Simulation summary

- interstitial O near the interface of SiO2 on 4H-SiC(11-20), 0.6 Å into the amorphous SiO2 from interface 1, bonded to 2 Si at charge +2, bonded to 2 Si at charge -2: r²SCAN (remark: one site in one model; a metastable level in HSE06; its rebonding leaves an atom further out short of a bond; the defect moves or rebonds away from this site; its depth differs with its charge; the same calculation in HSE06 missed its lab check) position of the 0/-1 charge transition level relative to the valence-band maximum of 4H-SiC 2.19 eV